First-principles data

* CoPd₃Ag₅Sn₃ (P3m1, #156): GGA-PBEsol volume per atom 16.8 Å³ per atom
* Fe₄Ni (Fmmm, #69): GGA-PBE cell parameter a 2.907 Å, cell length b 3.979 Å, cell length c 19.93 Å, calculated density 8.129 g/cm³, ⟨d_NN⟩ 2.455 Å, closest atom–atom distance 2.448 Å
* L21 TiRu₂Al: LDA density of states N(E) averaged over approximately E_F ± 0.2 eV 0.876 states/eV per atom, mean Fermi speed 3.405 10⁵ m/s
* MgCd₄ZnSe₅S (Pm, #6): LDA average electron effective mass 0.09 mₑ
* rutile SnO₂, (100) surface plane, 4.8 Å thick layer: PBE+D3(BJ) ionization energy 8.07 eV; vs experiment: SnO2 (P42/mnm): ionisation energy 8.6 eV
* GeSb2Se2Te2, neutral Te vacancy (3-fold site) in a sheet, 28-atom cell: HSE06@PBE (remark: doubtful) EA 4.01 eV
* ZrGe (Pnma, #62), (001) surface plane, 10.8 Å thick layer: MACE-MPA-0 (machine-learned potential) E_surf 1.46 J m⁻²
* Ti₈C₃N (C222, #21): AM05 (remark: doubtful: it includes the strain energy of another functional's geometry) ΔE_mix vs. I41/amd Ti₂N and I41/amd Ti₂C -5.330 meV atom⁻¹
* Ru, (11-20) surface plane, 5.4 Å thick layer: GGA-PBE density of states N(E) averaged over approximately E_F ± 0.2 eV 1.636 states/eV per atom
* TaNiAl₂ (I-4m2, #119), (100) surface plane, 5.6 Å thick layer: GGA-PBE density of states N(E) averaged over approximately E_F ± 0.2 eV 0.711 states/eV per atom
* ordered InP₀.₂₅As₀.₇₅ (Cmm2, #35), Inᵢ[0] defect, relative to the pure elements, supercell of 32 atoms: GGA-PBE E_f 2.36 eV
* ordered Cd₀.₇₅Zn₀.₂₅S (Cm, #8): GGA-PBEsol hole effective mass m_h* harmonically averaged over directions 0.344 mₑ